1. MgSnN2 (Pna21), interstitial N, in equilibrium with the phases into which the crystal would decompose: r2SCAN with HSE06 band edges (remark: further charges may be stable) ΔEf(q = +3) with the Fermi energy at the VBM 1.22 eV
2. monoclinic Ag2In2Se3S (C2): GW (G0W0 from r2SCAN) computed minimum direct band gap 1.36 eV, computed fundamental gap including spin–orbit effects 1.34 eV, computed spin-orbit-corrected direct band-gap energy 1.34 eV
3. orthorhombic MnCu14Au (Amm2), 197Au Mössbauer spectrum: DFT (r2SCAN) Au Mössbauer ΔEQ -0.33 mm/s, EFG tensor eigenvalue Vzz for Au -2.97 ×10²¹ V/m², gold electric field gradient (EFG) asymmetry parameter 0.47
4. TiCo6As4 (P-6m2): r2SCAN with spin–orbit coupling MAE per unit volume -0.49 MJ/m³, MAE -0.061 meV per magnetic atom